DFT results

| compound | case | method | remark | ¹⁷O quadrupolar coupling constant C_Q [MHz] |
|---|---|---|---|---|
| low-density amorphous InGaZnO4 (5.53 g/cm³) | O atom (bonded to 2 In and 1 Ga at 1.86 to 2.14 Å), defect-free, quenched sample 6 | HSE06 on r²SCAN geometries | such values missed their lab check; a learned potential made the glass | 4.87 |